{"formula": "Na₄Zn₄AsP₃", "sg": "P4̄3m, No. 215", "xc": "SevenNet-0 (machine-learned potential)", "ΔE_f [eV/atom]": -0.27}
{"formula": "In₃Ga₂AlAs₆", "sg": "Cm, No. 8", "xc": "PET-OMAD-S (machine-learned potential)", "ΔE_f [eV/atom]": -0.25}
{"formula": "LiAlBr₄", "case": "freestanding sheet", "xc": "r2SCAN+rVV10", "remark": "doubtful: it includes the strain energy of another functional's geometry", "ΔE_f [eV/atom]": -1.55}
{"formula": "Cd3SeTe2", "sg": "C2/m", "xc": "LDA", "ΔE_f [eV/atom]": -0.31}
{"formula": "GeO₂", "sg": "Pccn, No. 56", "measured": "GeO2 (hexagonal, P3121): formation enthalpy -1.929 eV/atom (298 K)", "xc": "MACE-MPA-0 (machine-learned potential)", "ΔE_f [eV/atom]": -1.74}
{"formula": "PtPdGeSi", "sg": "Cc, No. 9", "xc": "r2SCAN", "remark": "doubtful: it includes the strain energy of another functional's geometry", "ΔE_f [eV/atom]": -0.54}
{"formula": "PdCl₂", "sg": "Pnnm, No. 58", "measured": "formation enthalpy -163 kJ/mol (orthorhombic)", "xc": "SevenNet-0 (machine-learned potential)", "remark": "doubtful: it relaxed to a cell whose proportions differ from the given one's by over 8%", "ΔE_f [eV/atom]": -0.53}
{"formula": "Zr₄Al₂CN", "sg": "P3̄m1, No. 164", "xc": "r2SCAN", "remark": "doubtful: it includes the strain energy of another functional's geometry", "ΔE_f [eV/atom]": -1.00}
{"formula": "SnGeSi₆", "sg": "P1, No. 1", "case": "P1 order with 56% unlike pairs", "xc": "revTPSS", "remark": "doubtful: it includes the strain energy of another functional's geometry", "ΔE_f [eV/atom]": 0.09}
{"formula": "Al5PAs4", "sg": "R3m", "xc": "PBEsol", "ΔE_f [eV/atom]": -0.46}
{"formula": "Ti₂Ni₂AlP", "sg": "R3m, No. 160", "xc": "PBEsol", "remark": "doubtful: it includes the strain energy of another functional's geometry", "ΔE_f [eV/atom]": -0.70}
{"formula": "TaOS", "sg": "Pmn21", "xc": "PBEsol", "ΔE_f [eV/atom]": -1.68}
{"formula": "SnO₂", "sg": "P6₂22, No. 180", "measured": "SnO2 (tetragonal, P42/mnm): formation enthalpy -580.7 kJ/mol (298 K)", "xc": "PBEsol", "remark": "doubtful: it includes the strain energy of another functional's geometry", "ΔE_f [eV/atom]": -1.28}
{"formula": "Nb₃TiC₂", "sg": "Cm, No. 8", "xc": "PBE", "remark": "doubtful: it includes the strain energy of another functional's geometry", "ΔE_f [eV/atom]": -0.56}
{"formula": "ScCu₂InO₄", "sg": "P3̄m1, No. 164", "xc": "PBEsol", "ΔE_f [eV/atom]": -1.81}
{"formula": "InAlO₃", "sg": "Pm3̄m, No. 221", "xc": "LDA", "remark": "doubtful: it includes the strain energy of another functional's geometry", "ΔE_f [eV/atom]": -2.14}
{"formula": "Ga₅AlSb₆", "sg": "P31m, No. 157", "xc": "PBE", "remark": "doubtful: it includes the strain energy of another functional's geometry", "ΔE_f [eV/atom]": -0.15}
{"formula": "Bi₂TeO₆", "sg": "R3̄, No. 148", "xc": "MACE-MPA-0 (machine-learned potential)", "ΔE_f [eV/atom]": -1.29}
{"formula": "Mn₃Cu₃Sn₂", "sg": "P6̄m2, No. 187", "xc": "PBE", "ΔE_f [eV/atom]": 0.12}
{"formula": "Mg₃CuO₄", "sg": "Cm, No. 8", "xc": "r2SCAN", "remark": "doubtful: it includes the strain energy of another functional's geometry", "ΔE_f [eV/atom]": -2.38}
{"formula": "In3PAs2", "sg": "Pmm2", "xc": "r2SCAN+D3(BJ)", "remark": "doubtful: it includes the strain energy of another functional's geometry", "ΔE_f [eV/atom]": -0.36}
{"formula": "LiInTe₂", "sg": "R3m, No. 160", "xc": "PET-OMat-S+D3(BJ) (machine-learned potential)", "ΔE_f [eV/atom]": -0.54}
{"formula": "Al₄TeSe₂S", "sg": "P3m1, No. 156", "xc": "MACE-MPA-0+D3(BJ) (machine-learned potential)", "ΔE_f [eV/atom]": -0.59}
{"formula": "BaGe", "sg": "Cmcm, No. 63", "xc": "LDA", "ΔE_f [eV/atom]": -0.68}
{"formula": "K2LaScTe4", "sg": "C2/m", "xc": "PBE", "ΔE_f [eV/atom]": -1.38}
{"formula": "TaRuN₂", "sg": "P3̄m1, No. 164", "xc": "PBE", "ΔE_f [eV/atom]": -0.24}
{"formula": "Ag2Sb8O21", "sg": "C2/m", "xc": "SevenNet-l3i5 (machine-learned potential)", "ΔE_f [eV/atom]": -1.06}
{"formula": "TiVO₄", "sg": "Pc, No. 7", "xc": "PBE", "ΔE_f [eV/atom]": -2.68}
{"formula": "TaNb3P4", "sg": "Pmm2", "xc": "r2SCAN", "ΔE_f [eV/atom]": -1.08}
{"formula": "Ga₂NAs", "sg": "R3m, No. 160", "xc": "PBEsol", "ΔE_f [eV/atom]": -0.11}
{"formula": "Hf₂ZrTiSi₄", "sg": "Pmm2, No. 25", "xc": "RPBE", "remark": "doubtful: it includes the strain energy of another functional's geometry", "ΔE_f [eV/atom]": -0.45}
{"formula": "Fe₃NiN", "sg": "Pm3̄m, No. 221", "xc": "RPBE", "ΔE_f [eV/atom]": 0.00}